Computed values

crystal; case; functional; remark; change from the bulk in the spacing between cation layers 1 and 2 (counted from the surface, mean of both faces) [%]; change from the bulk in the spacing between cation layers 2 and 3 (counted from the surface, mean of both faces) [%]; change from the bulk in the spacing between cation layers 3 and 4 (counted from the surface, mean of both faces) [%]; change from the bulk in the spacing between cation layers 4 and 5 (counted from the surface, mean of both faces) [%]; change from the bulk in the spacing between cation layers 5 and 6 (counted from the surface, mean of both faces) [%]
freestanding rutile-type SnO2 (P42/mnm) nanosheet with (101) faces and a thickness of 10 cation layers; clean slab; r2SCAN+rVV10; this method missed its lab check; -1.7; 0.5; -0.1; 0.1; 0.0